First-principles data

According to DFT-HSE06, Ce on Zr's site in ZrO2 (Pca21) (remark: not checked against measurements) has a zero phonon line (hole capture at charge -1) of 3.40 eV, a relaxation energy (hole capture at charge -1) of 1.02 eV, a mean phonon energy (hole capture at charge -1) of 74 meV, a lower bound on the Huang Rhys factor (hole capture at charge -1) of 13.8, a classical barrier to nonradiative capture (hole capture at charge -1) of 1.39 eV and an emission peak if radiative (hole capture at charge -1) of 2.38 eV.

According to ωB97M-V//ωB97X-D3(BJ), the gas-phase dissociative ionization e⁻ + tBu-dad → (CH3)3CNCHCHN + tBu⁺ + 2 e⁻ (parent molecule: 1,4-di-tert-butyl-1,4-diazabutadiene) has a thermochemical threshold energy at 0 K of 9.78 eV.

At the rev-vdW-DF2 level, the elementary step Ta(HN(CH3)2)(NH2)* → Ta(NH2)* + HN(CH3)2* over ε-TaN(10-11) with N termination (remark: this method missed its lab check; the barrier may be too low, as DFT didn't follow the whole path) shows an activation barrier from the adsorbed reactant of 1.11 eV.

According to DD-r²SCAN, a vacancy of Sn next to interstitial H in rutile SnO2 (P42/mnm) (in its lowest form at each charge) (remark: the supercell may bias an open shell's anisotropy; not checked against measurements) has a slope of the formation energy with tensile biaxial strain in the (001) plane (charge -2, Fermi level at the valence band top) of -185 meV/%, a slope of the formation energy with tensile strain under uniaxial stress along [100] (charge -2, Fermi level at the valence band top, minimum over orientations) of -47 meV/% and a slope of the formation energy with tensile strain under uniaxial stress along [100] (charge -2, Fermi level at the valence band top, maximum over orientations) of -26 meV/%.